Simulation summary

Ba3Hf2O7 (barium hafnium oxide) (I4/mmm, #139) / r2SCAN / highest polar longitudinal optical phonon frequency: 685 cm^-1
Sr-Mg-Au-Al compound Sr2MgAu4Al3 (P-4m2, #115) / PBEsol + spin-orbit coupling / (1/ρ)(dρ/dT) at room temperature: 0.35 % per K / electrical resistivity at 77 K: 8.7 μΩ cm / 8 nm wire resistivity at room temperature along the best of three axes: 45 μΩ cm / current-weighted electron mean free path at room temperature: 3.9 nm / Drude relaxation time at room temperature: 6.4 fs / electronic thermal conductivity from the Wiedemann–Franz law at room temperature: 18 W m⁻¹ K⁻¹
SnRhSbO6 (P4_2nm, #102) / r2SCAN / highest phonon frequency ω_max: 771 cm^-1 / centroid of the phonon DOS: 404 cm^-1 / Debye temperature from the mean phonon frequency: 775 K / largest frequency gap in the phonon band structure: 138 cm^-1 / zero-point energy: 75.2 meV atom⁻¹ / mass-specific isochoric heat capacity at 298 K: 0.368 kJ/(kg K)
CaTa2O6 (Pnma) / HSE06 / high-frequency relative permittivity: 4.26 / refractive index n: 2.06 / birefringence: 0.157 / below-gap reflectance: 0.121 / electronic polarisability: 13.9 Å³ per formula unit